crystal, functional, remark, result, experimental value
LaCuO3(01-12) [R-3c]/ZnGa2Se4(100) [I-4], r²SCAN+rVV10 with HSE06 band edges, this method failed a lab check: a barrier's change between two metals on one substrate, barrier height ΦBn 1.49 eV; barrier height ΦBp 0.94 eV, -
I4/mmm WSi2(001) on I4/m Ti5Se4(110), r²SCAN+rVV10, -, ideal work of separation 1.68 J/m2; shortest interatomic distance across the interface 2.50 Å; work function of WSi2 minus that of Ti5Se4 1.10 eV, -
β-(AlxGa1−x)2O3 (x = 0.375)/β-(AlxGa1−x)2O3 (x = 0.125) on a (010) β-Al0.25In0.25Ga1.5O3 substrate, a dielectric-dependent hybrid + spin-orbit coupling, -, CBO (β-Al0.25Ga1.75O3 relative to β-Al0.75Ga1.25O3) -0.505 eV; computed Eg(β-Al0.75Ga1.25O3) 5.647 eV; computed Eg(β-Al0.25Ga1.75O3) 5.118 eV, -
Ag(001) deposited on polar orthorhombic hafnia-type ZrO2(210), r²SCAN+rVV10, this method failed a lab check: a work of adhesion's change between two substrates, ideal work of separation 0.86 J/m2; adhesion energy Wad (capped at twice the metal's surface energy) 0.86 J/m2; equilibrium contact angle 110 deg, Ag on ZrO2: work of adhesion = 0.43 J/m² (liquid metal)
Ti3Ir on GaP(001), r²SCAN with HSE06 band edges, this method failed its lab check, barrier height ΦBn 1.08 eV; barrier height ΦBp 1.15 eV, -
P-3m1 SnS2(0001) on P63/mmc MoTe2(0001), r²SCAN+rVV10, -, ideal work of separation 0.30 J/m2; shortest interatomic distance across the interface 3.86 Å; interface dipole barrier 0.27 eV, -
Pd(111) on TiO2(001) (brookite structure), r²SCAN+rVV10, this method failed a lab check: a work of adhesion's change between two substrates, ideal work of separation 1.21 J/m2; adhesion energy Wad (capped at twice the metal's surface energy) 1.21 J/m2; equilibrium contact angle 111 deg, -
PdS2/WS2 bilayer, r²SCAN+rVV10 with HSE06 band edges, this method failed a lab check: barrier for holes, VBO (WS2 relative to PdS2) 0.360 eV, -
"crystalline Ru3Cd on top of HfO2, with 4.5 O/nm² at the interface", r²SCAN, a learned potential made the glass; this method failed its lab check, effective work function of the metal on the dielectric 5.105 eV, -
FeRh(110) [Pm-3m]/GaSb(110) [F-43m], r²SCAN+rVV10 with HSE06 band edges, this method failed a lab check: a barrier's change between two metals on one substrate, barrier height ΦBn 0.36 eV; barrier height ΦBp 0.25 eV, -
amorphous SiO2 on GaP, dielectric-dependent PBE0, a learned potential made the glass; this method failed its lab check, computed energy gap of the insulator 9.830 eV, -
PtTa on top of ZrO2, r²SCAN, a learned potential made the glass; this method failed a lab check: effective work function on HfO₂, effective work function of the metal on the dielectric 4.165 eV, -